{"formula": "cubic SrTiO3(110) on a rhombohedral AgInO2(01-12) substrate", "xc": "r2SCAN+rVV10", "W_sep [J m⁻²]": 1.23, "shortest distance across the interface [angstrom]": 1.85, "interface dipole potential [eV]": 0.00}